A (001) film of Y2GeSb (about 8 Å thick (on the ordered crystal's own axes), with Sc for the outermost Y) was studied in DFT-PBEsol, where its mean distance to the closest neighbouring atom equals 2.832 angstrom, its thickness excluding van der Waals radii equals 6.718 angstrom and its nearest-neighbour distance from a substitution site to the rest of the slab equals 2.870 angstrom.
Cs₂GeBr₆ (110) in Fm3̄m, no. 225 (d_slab = 7.5 Å) was studied in DFT-HSE06, where its mean distance to the closest neighbouring atom equals 2.753 angstrom, its geometric slab thickness excluding atomic radii equals 7.186 angstrom and its minimum interatomic distance equals 2.450 angstrom.
The (010) surface of NaNiO₂ (sodium nickel oxide) in Pmmn, no. 59 (d_slab = 6.8 Å) was studied in DFT-r2SCAN, where its mean distance to the closest neighbouring atom equals 1.984 angstrom, its geometric slab thickness excluding atomic radii equals 4.729 angstrom and its minimum interatomic distance equals 1.866 angstrom.
The (100) surface of CuZn2Al in I4/mmm (5.6 Å film) was studied in DFT-r2SCAN, where its mean distance to the closest neighbouring atom equals 2.606 angstrom, its geometric slab thickness excluding atomic radii equals 3.931 angstrom and its minimum interatomic distance equals 2.474 angstrom.
The (010) surface of Rb4Au2O in C2/m (4.3 Å film) was studied in DFT-HSE06, where its mean distance to the closest neighbouring atom equals 2.651 angstrom, its geometric slab thickness excluding atomic radii equals 3.509 angstrom and its minimum interatomic distance equals 2.487 angstrom.
Within DFT-PBEsol, the (010) surface of Ga2S3 in Cm (5.5 Å film) is found to have a mean distance to the closest neighbouring atom of 2.185 angstrom, a geometric slab thickness excluding atomic radii of 6.009 angstrom and a minimum interatomic distance of 2.122 angstrom.
Within DFT-r2SCAN, the (100) surface of Sr2In3 in Fdd2 (11.3 Å film) is found to have a mean distance to the closest neighbouring atom of 3.120 angstrom, a geometric slab thickness excluding atomic radii of 9.939 angstrom and a minimum interatomic distance of 2.881 angstrom.
Within DFT-r2SCAN, Zr₂VN₂ (110) in C2/m, no. 12 (d_slab = 16.4 Å) is found to have a mean distance to the closest neighbouring atom of 2.053 angstrom, a geometric slab thickness excluding atomic radii of 15.95 angstrom and a minimum interatomic distance of 1.883 angstrom.
Sc₃CoAl₃Sn₂ (101̄0) in P6̄2m, no. 189 (d_slab = 6.0 Å) was studied in DFT-r2SCAN, where its mean distance to the closest neighbouring atom equals 2.634 angstrom, its geometric slab thickness excluding atomic radii equals 4.526 angstrom and its minimum interatomic distance equals 2.497 angstrom.
PdAu (100) in Pmma, no. 51 (d_slab = 4.7 Å) was studied in DFT-r2SCAN, where its mean distance to the closest neighbouring atom equals 2.810 angstrom, its geometric slab thickness excluding atomic radii equals 2.435 angstrom and its minimum interatomic distance equals 2.810 angstrom.
Within DFT-r2SCAN, Pd₃In (0001) in P6₃/mmc, no. 194 (d_slab = 11.3 Å) is found to have a mean distance to the closest neighbouring atom of 2.791 angstrom, a geometric slab thickness excluding atomic radii of 9.094 angstrom and a minimum interatomic distance of 2.781 angstrom.
Within DFT-HSE06, the (11-20) surface of LiSn3BiTe5 in R3m (6.6 Å film) is found to have a mean distance to the closest neighbouring atom of 2.830 angstrom, a geometric slab thickness excluding atomic radii of 4.397 angstrom and a minimum interatomic distance of 2.718 angstrom.
The (100) surface of Zr2PtGa2 in P4/mbm (13.0 Å film) was studied in DFT-r2SCAN, where its mean distance to the closest neighbouring atom equals 2.633 angstrom, its geometric slab thickness excluding atomic radii equals 12.09 angstrom and its minimum interatomic distance equals 2.502 angstrom.
Within DFT-r2SCAN, HfAuIn (112̄0) in P6̄m2, no. 187 (d_slab = 9.3 Å) is found to have a mean distance to the closest neighbouring atom of 2.827 angstrom, a geometric slab thickness excluding atomic radii of 8.020 angstrom and a minimum interatomic distance of 2.681 angstrom.
Within DFT-r2SCAN, the (100) surface of Sc2In3 in P4/m (3.5 Å film) is found to have a mean distance to the closest neighbouring atom of 2.967 angstrom, a geometric slab thickness excluding atomic radii of 2.681 angstrom and a minimum interatomic distance of 2.949 angstrom.
MgHf₄InN₂ (112̄0) in P6̄m2, no. 187 (d_slab = 8.0 Å) was studied in DFT-r2SCAN, where its mean distance to the closest neighbouring atom equals 2.372 angstrom, its geometric slab thickness excluding atomic radii equals 6.545 angstrom and its minimum interatomic distance equals 2.066 angstrom.